Computed values

We ran r²SCAN ΔSCF on r²SCAN+rVV10 geometries on an O atom (bonded to O, and to P of the surface) of intact adsorbed O2 on bare InP (110) substrate (coverage 0.68 per nm²) (remark: its lab check passed, but had no case like this; a bond of the surface opens; less sure, as electrons probably drifted into a level that the hole pulls down) and found that its O 1s BE (vs. E_vac of the adsorbate-free surface, one-point calibration to experiment) is 536.99 eV.
When Os on the N site (Os_N) in VN (vanadium mononitride) in P-6m2 (rich limits set by the pure elements or spontaneous vacancies, ignoring other compounds) is calculated with RPBE on r²SCAN geometries (remark: not checked against measurements), the dissolution energy of Os from bulk Os (V-rich) is 7.94 eV and the dissolution energy of Os from bulk Os (N-rich) is 9.89 eV.
We ran PBEsol ΔSCF on r²SCAN+rVV10 geometries on a C atom (in C2H5Zn; bonded to 3 H and C) of the adsorbed product of the step O-H* + ZnEt2 → O-ZnEt* + C2H6 on β-Si3N4(0001) (6.0 OH/nm², 6.0 NH/nm²) (coverage 0.67 per nm²) (remark: not checked against measurements; the surface is metastable, as it has a lower form; the product may have lower forms) and found that its core-level C 1s binding-energy shift relative to C bonded to 3 H and C in gaseous ZnEt2 is -0.36 eV.
We ran r²SCAN+rVV10 on Zn_6 cluster on the clean ZrN(100) surface (lowest flat-lying form) (remark: the flat form isn't level) and found that its minimum intra-cluster Zn-Zn bond length is 2.43 Å, its shortest distance to a surface N atom is 2.15 Å, its Bader charge transfer from the cluster to the support (positive when the cluster loses electrons) is -1.32 e, its m_s of the cluster (Hirshfeld, net) is 0.0 Bohr magnetons and its adhesion energy from a single-point free-cluster reference at the supported geometry (positive if bound) is 6.36 eV.
We ran RPBE on Ru grain boundary diffusion along the Σ9 (221)[1-10] symmetric tilt boundary in fcc Rh (remark: the same calculation in r2SCAN missed its lab check) and found that its relative stability of substitutional Ru (energy above the lowest-energy Ru state there) is 0.00 eV, its energy of the Ru_Rh–v_Rh pair above the most favourable Ru configuration there is 1.31 eV and its energy of the Ru interstitial/interstitialcy relative to the lowest-energy Ru configuration there is 1.79 eV.
When the band of the rock of CH3 bonded to N (mixed with the antisymmetric N-C stretch of CH3 bonded to N; the 3rd highest in wavenumber of 3 such; 6 modes per cell) at the reacting site after the step N-H* + Hf(NMe2)4 → N-Hf(NMe2)3* + HNMe2 on AlN(10-10) with all Al on-top sites singly occupied by NH2 and all N on-top sites by H (0.9 nm² cell) is calculated with rev-vdW-DF2 (remark: the product may have lower forms), the intensity-weighted band centre (harmonic) is 1053 1/cm.
When the band of the symmetric C-H stretch of CH3 bonded to N (one mode per cell) at the reacting site after the step O-H* + Hf(NMe2)4 → O-Hf(NMe2)3* + HNMe2 on hydroxylated MgO(111) surface (13.1 bridging OH/nm²) (0.9 nm² cell) is calculated with PBEsol (remark: not checked against measurements; the product may have lower forms), the absolute IR intensity A per cell (E-field perpendicular to the surface) is 44 km/mol.
When one triplet O2 molecule in non-crystalline Ga2O3 (at one cell's bottleneck, centred 1.44 Å from the nearest atom of the undisturbed glass, closest contact O to Ga 2.16 Å) is calculated with r²SCAN+rVV10 (remark: a learned potential made the glass; bonds of the glass change; the search can miss sites where the gas takes an electron or reacts; the gas only turns or shifts at the saddle; the gas is partly an ion, which semilocal DFT favours; some of the gas's spin passes to the glass; the barrier is only a lower bound for its path; a lower path may be missing), the diffusion jump length λ is 0.2 Å, the maximum net host-atom displacement Δr_max for the jump is 1.3 Å, the single-hop migration barrier from the shallower site (coarser settings) is 0.22 eV and the single-hop migration barrier from the deeper site (coarser settings) is 0.74 eV.
We ran r²SCAN+rVV10 on a Mo atom (in a molecule with no bond to the surface; bonded to 4 N) of intact adsorbed Mo(NMe2)4 on α-cristobalite SiO2(101) surface with 4.9 single silanol groups per nm² (coverage 0.61 per nm²) and found that its shortest Mo–N bond length is 1.92 Å, its largest bonded Mo–N distance is 1.99 Å and its height above the topmost non-hydrogen atom of the adsorbate-free surface is 3.2 Å.
We ran DD-r²SCAN on Bi on Si's site next to interstitial F in diamond cubic Si in Fd-3m (net spin 0 μB at charge +2 and 1 μB at charge +1) (remark: one charge is never the lowest (negative U); the pair isn't bound at some charges; such values missed their lab check) and found that its reorganisation energy λ for q = +2, starting at the q = +1 equilibrium geometry is 0.18 eV, its S_HR in charge state +2, from the geometry of charge state +1 is 7.9, its effective phonon energy at charge +2, +2/+1 configuration coordinate is 23 meV, its effective phonon energy at charge +1, +2/+1 configuration coordinate is 14 meV and its PL FWHM (0 K, hole capture, initial charge +1) is 0.16 eV.
We ran r²SCAN+rVV10//rev-vdW-DF2 on the ALD surface step H2O2* + O* → OOH* + OH* on Mo(110) with 10.7 nm⁻² of preadsorbed O (1.12 nm² cell) (remark: the same calculation in rev-vdW-DF2 missed its lab check on clean surfaces' barriers; an adsorbed state may be short-lived; the layer has a lower arrangement that the search missed; the layer rearranges into a higher form than its reference, and a lower one may exist; only an estimate, as no saddle converged) and found that its activation energy E_a (reference: reactants adsorbed separately) is 0.52 eV.
We ran PBE0-D3(BJ)/SMD//B3LYP-D4 with no outer waters on the reaction [Ti(OH)4(H2O)2] + NH3 ⇌ [Ti(NH3)(OH)4(H2O)] + H2O in aqueous solution (remark: not checked against measurements, and ωB97M-V/SMD's mean absolute error on binding constants is 9.3 log units) and found that its log K_eq at 25 °C is 3.7.